First-principles data

- CoCu (#166), Al on the Co site, 25% Al doping: DFT (PBEsol) electronic DOS in a window of about ±0.4 eV centered on the Fermi energy 0.836 states/eV per atom, spin polarization near the Fermi level -62.10 %, net spin magnetization integrated over the cell 3.712 μ_B, maximum atom-resolved spin moment 1.250 μ_B